Compound & System & Theory & Remark & Result \\
\hline
amorphous SiO2 surface bearing 4.1 OH per square nanometer & etch step (*O)SiF3 + CH2F2(g) → *OCH2F + SiF4(g) (CH2F2 breaking the last Si-O back bond; once the site has reacted with 2 HF), Si center with bond distances of 1.56, 1.57 and 1.57 Å to F and 1.60 Å to O before reaction, 1.60 Å bond cleaved, 1.45 nm² simulation cell & transition-state theory on rev-vdW-DF2//r2SCAN+rVV10 & r2SCAN+rVV10 missed its lab check on barriers; one patch of a glass that a learned potential made; one site of one small amorphous model; the surface is metastable, as it has a lower form & log₁₀ of the barrier-crossing rate (s⁻¹ per free site) from the gas phase at 25 °C and 1 Torr -27.7; log₁₀ of the barrier-crossing rate (s⁻¹ per free site) from the gas phase at 250 °C and 1 Torr -15.3; log₁₀ of the barrier-crossing rate (s⁻¹ per free site) from the gas phase at 600 °C and 1 Torr -8.5; log10(k/s⁻¹) for barrier crossing from the adsorbed state at 25 °C -21.2; log10(k/s⁻¹) for barrier crossing from the adsorbed state at 250 °C -7.3; log10(k/s⁻¹) for barrier crossing from the adsorbed state at 600 °C 0.2 \\
hydrogen-passivated silicon (110) surface & reaction SiHCl(g) + H* → SiH2Cl* (insertion in a surface bond) at a surface Si atom, slab model with a 1.25 nm² lateral cell & transition-state theory on r2SCAN+rVV10 & not checked against measurements & log10 r (r in s⁻¹ per free site), from the gas phase at 1 Torr and 800 °C 4.5; log10 r (r in s⁻¹ per free site), from the gas phase at 1 Torr and 1000 °C 4.1; log10(k/s⁻¹) from the adsorbed state at 400 °C 11.8; log10(k/s⁻¹) from the adsorbed state at 600 °C 11.9; log10(k/s⁻¹) from the adsorbed state at 800 °C 12.0; log10(k/s⁻¹) from the adsorbed state at 1000 °C 12.1 \\